Crystal & Space group & Case & Functional & Remark & Result \\
\hline
NiCl$_{2}$ (bulk) & R-3m & etch reaction NiCl2(s) + 2 Hacac(g) → Ni(acac)2(g) + 2 HCl(g) & RPBE//r2SCAN+rVV10 & only r2SCAN+rVV10 has a lab check's verdict; another spin state is close in energy & energy change of the overall reaction per etched atom 0.58 eV \\
LaAlO$_{3}$ crystallized in a perovskite lattice & - & (001) film at +2% biaxial strain, space group Imma, pseudocubic axes a ≤ b, single domain at 0 K and fixed strain & DFT-PBEsol & not checked against measurements & mean static relative permittivity 30.1; static dielectric constant perpendicular to the film 24.7; ε$_{a}$(0) 32.8; static permittivity ε$_{b}$ 32.8; static dielectric tensor component ε$_{cc}$ 24.7 \\